Calculated properties

IrIn$_2$ in Fm-3m was studied in DFT-r2SCAN, where its volume equals 21.4 Å³ per atom.
Within DFT-r2SCAN, Ta3Se2 in I4/mmm is found to have a density of states within about 0.4 eV of the Fermi level of 0.494 states/eV per atom.